DFT results

SiH3(NEt2) adsorbed on bare TiN(100), coverage 0.86 per nm², intact; vdW-DF2; d_min(Si_ads-N_surf): 1.78 Å
SiH4 on clean β-Mo2N(001), associative (non-dissociative) adsorption at 0.69 nm⁻²; rev-vdW-DF2 (remark: the surface is metastable, as it has a lower form; at best metastable, as a reacted form is lower in r2SCAN+rVV10); d_min(Si_ads-N_surf): 1.76 Å